Calculated properties

formula & space group & case & lab value & functional & remark & result \\
\hline
cubic SnSc$_{3}$N & Pm$\bar{3}$m & - & - & PBEsol & - & Poisson's ratio ν$_{H}$ in the Hill approximation 0.213; polycrystalline longitudinal elastic wave velocity v$_{l}$ 6.646 km/s; transverse sound velocity v$_{t}$ of the polycrystalline aggregate 4.012 km/s; Debye temperature from elastic constants 512.1 K \\
monoclinic ordered Hf$_{0.5}$Ti$_{0.5}$I$_{4}$ & P2 & uniaxial strain ∥ [100]: -0.5% & - & PBE & - & computed minimum vertical band gap 1.110 eV \\
orthorhombic ordered Si$_{0.5}$Ge$_{0.5}$O$_{2}$ & Cmmm & - & - & PBEsol0 & - & computed minimum vertical band gap 5.816 eV \\
orthorhombic ZrCSi & Fdd2 & external pressure of 1.5 GPa & - & PET-OMAD-S (machine-learned potential) & - & volume per atom 14.0 A^3/atom \\
monoclinic ordered Ba$_{0.5}$Sr$_{0.5}$TiO$_{3}$ & Pm & (001) in-plane biaxial strain of -1.2% & - & CHGNet 0.3.0 (machine-learned potential) & - & total energy per atom referenced to zero strain 1.671 meV per atom; average in-plane normal stress (+ tensile, − compressive) -1.653 GPa \\
trigonal Al$_{2}$Mo$_{3}$TiC$_{2}$ & P3m1 & - & - & LDA & - & volume per atom 12.9 A^3/atom \\
tetragonal ScYSi & I4/mmm & - & - & PET-OMat-S (machine-learned potential) & - & ΔE$_{f}$ -0.66 eV atom⁻¹ \\
trigonal LiCaAlF$_{6}$ (LiCAF) & P$\bar{3}$1c & (0001) in-plane biaxial strain of +1% & - & PBE & - & effective mass of electrons 0.59 mₑ \\
monoclinic Ce2Cl3Br3 & Pm & - & - & PET-OMat-S (machine-learned potential) & - & shear modulus (VRH average) 13.70 GPa; isotropic Young's modulus in the Voigt–Reuss–Hill (VRH) scheme 35.06 GPa \\
tetragonal Sn$_{4}$PtCo & P4/mmm & - & - & RPBE & - & volume per atom 22.2 A^3/atom \\
zinc-blende gallium bismuthide & - & - & - & PBE & - & Poisson's ratio ν$_{H}$ in the Hill approximation 0.264; polycrystalline longitudinal elastic wave velocity v$_{l}$ 3.031 km/s; transverse sound velocity v$_{t}$ of the polycrystalline aggregate 1.717 km/s; Debye temperature from elastic constants 175.6 K \\
FeCoPdNi & Pmmm & - & - & PBEsol & - & lowest optical phonon frequency at Γ (imaginary shown as negative) 133.0 cm-1 \\
WCl6 & Im-3m & +1% biaxial strain in the (001) plane, other dimensions held & - & r²SCAN+rVV10 & - & total energy per atom referenced to zero strain 0.041 meV per atom; average in-plane normal stress (+ tensile, − compressive) 0.218 GPa \\
tetragonal ordered Ca$_{0.5}$Sr$_{0.5}$HfO$_{3}$ & P4/mmm & - & - & revPBE & - & computed minimum vertical band gap 4.006 eV \\
rhombohedral ordered Na$_{0.5}$Li$_{0.5}$NbO$_{3}$ & R3 & external pressure of 6 GPa & - & PBE0@PBE & - & computed band gap 5.84 eV \\
Sn3Si5 & C2/c & -3.6% uniaxial strain along [100], other dimensions held & - & PBE0@PBE & - & computed band gap 1.35 eV \\
LiF & Fm-3m & - & band gap = 13.6 eV (direct, at zone centre) & GW (G0W0 from LDA) & - & computed minimum vertical band gap 14.08 eV \\
rhombohedral VNb$_{2}$TaN$_{4}$ & R3m & - & - & PET-MAD-S 1.6 (machine-learned potential) & - & ΔE$_{f}$ -1.14 eV atom⁻¹ \\
hexagonal Y$_{2}$OTe$_{2}$ & P$\bar{6}$m2 & - & - & PBE & without LO-TO splitting & maximum zone-center phonon frequency (no LO-TO splitting) 291 cm-1 \\
trigonal Ti$_{5}$TaC$_{4}$Si$_{2}$ & P$\bar{3}$m1 & - & - & LAK & - & DOS within ~0.4 eV of E$_{F}$ 0.284 states/eV per atom \\
rhombohedral Al$_{10}$CoMo & R$\bar{3}$ & uniaxial strain ∥ [1$\bar{1}$00]: -1% & - & LDA & - & DOS within ~0.4 eV of E$_{F}$ 0.456 states/eV per atom; total energy per atom referenced to zero strain 0.446 meV per atom; tension-positive uniaxial stress -1.064 GPa \\
trigonal SbNbS$_{4}$ & P3m1 & - & - & PBE+D3(BJ) & - & DOS within ~0.2 eV of E$_{F}$ 0.614 states/eV per atom \\
rhombohedral perovskite LaGaO$_{3}$ & - & (0001) in-plane biaxial strain of +1.2% & - & r2SCAN & - & lowest optical phonon frequency at Γ (imaginary shown as negative) 58.91 cm-1 \\
TiO2-II & Pbcn & +1% biaxial strain in the (010) plane, other dimensions held & unstrained TiO2 (anatase, I41/amd): smallest direct gap = 3.5 eV & PBEsol & - & computed minimum vertical band gap 2.556 eV \\